When the Al_Ge defect in Ge₂SnZr₅ (space group Fmmm) (1-in-8 replacement) is calculated with DFT (PBEsol), the ΔE_sub is 1.25 eV. We ran r2SCAN meta-GGA on the Cd_Ti defect in Pd₃Ti₂ (space group C2/m) (1-in-12 replacement) (remark: doubtful: it includes the strain energy of another functional's geometry) and found that its ΔE_sub is 0.55 eV. When In substituting for Si in Bi2Si2O7 (space group C2/m) (1 in 6) is calculated with DFT (PBEsol), the ΔE_sub is 6.01 eV. We ran PET-OMat-S (machine-learned potential) on the Fe_Ni defect (next to 5 Co, 4 Ni and 3 Pd) in Co₄Ni₃Pd₃ (space group Cm) (1-in-9 replacement) and found that its ΔE_sub is -0.24 eV. When a vanadium substitutional on Ta in Al₄Co₂TaTi (space group P4mm) (1-in-4 replacement) is calculated with SevenNet-l3i5 (machine-learned potential), the ΔE_sub is 0.46 eV. When the Re_Si defect in thortveitite-type yttrium disilicate (1-in-6 replacement) is calculated with r2SCAN meta-GGA, the ΔE_sub is 7.37 eV. When Cd substituting for Ga in WCr4Ga (space group F-43m) (1 in 4) is calculated with r2SCAN meta-GGA, the ΔE_sub is 1.31 eV. When the Ru_Ca defect in calcium tungstate (CaWO₄) (space group I4₁/a) (1-in-8 replacement) is calculated with r2SCAN+rVV10, the ΔE_sub is 8.45 eV. When the Se_As defect in As₂K₂Si (space group Ibam) (1-in-12 replacement) is calculated with DFT (PBEsol) (remark: doubtful: it relaxed to a cell whose proportions differ from the given one's by over 8%), the ΔE_sub is -0.12 eV. We ran DFT (PBEsol) on Bi substituting for Se (site 1 of 3) in Cd3HgSe4 (space group Pmn21) (1 in 16) and found that its ΔE_sub is 2.30 eV. When the Lu_Gd defect in M-type gadolinium tantalate (1-in-4 replacement) is calculated with r2SCAN meta-GGA, the ΔE_sub is -0.04 eV. When the Zr_La defect in CoIr₃La₂Si₄ (space group P-4m2) (1-in-6 replacement) is calculated with HSE06 hybrid DFT, the ΔE_sub is 0.59 eV. When the Li_Ga defect (site 4 of 4) in Al₃Ga₇ (space group P-1) (1-in-28 replacement) is calculated with DFT-LDA (remark: doubtful: it includes the strain energy of another functional's geometry), the ΔE_sub is -0.99 eV. We ran DFT (PBEsol) on the W_Ta defect (site 3 of 3) in C₃HfTa₃ (space group R3m) (1-in-12 replacement) and found that its ΔE_sub is 0.55 eV. We ran r2SCAN+D3(BJ)+SOC on Ir substituting for Y in M'-YTaO4 (space group P2/c) (1 in 4) and found that its ΔE_sub is 10.07 eV. We ran r2SCAN+SOC on the Br_B defect in B27-titanium monoboride (1-in-16 replacement) (remark: doubtful: it includes the strain energy of another functional's geometry) and found that its ΔE_sub is 3.73 eV.